formula & system & theory & remark & smallest-magnitude principal value of the ⁶⁹Ga hyperfine tensor [MHz] & ⁶⁹Ga A-tensor eigenvalue of intermediate magnitude [MHz] & ⁶⁹Ga A-tensor eigenvalue of largest magnitude [MHz] \\
\hline
gallium arsenide & Sn_Ga–V_Ga center, charge 0, spin 1, about Cs symmetry, nucleus: Ga with 4 As at 2.44 to 2.47 Å, 4.58 Å from the atom with the most spin, mean of 2 alike & HSE & probably depends on the cell's size; the isotropic part lacks core polarization & -19.4 & -22.4 & -23.7 \\
gallium nitride & As_N–Zn_Ga center, charge 0, spin 1/2, about Cs symmetry, nucleus: Ga with 3 N at 1.92 to 1.93 Å and 1 As at 2.29 Å, 2.29 Å from the atom with the most spin & HSE & the isotropic part lacks core polarization & -35.5 & -45.8 & -46.0 \\